| Formula | Case | Functional | Remark | Chemical shift of the carbon 1s binding energy relative to C with 3 H and one C as neighbours in C2H6 vapour after adding the work function of the surface without adsorbate [eV] |
|---|---|---|---|---|
| (0001) face of ruthenium with 25% of its hcp hollows filled by oxygen in a 2×2 superstructure | C atom (bonded to 3 H and C; 1.6 Å above the adsorbate-free surface's top heavy atom) of intact adsorbed C2H6, coverage 0.99 × 10¹⁴ cm⁻² | RPBE ΔSCF on r²SCAN+rVV10 geometries | not checked against measurements | -1.56 |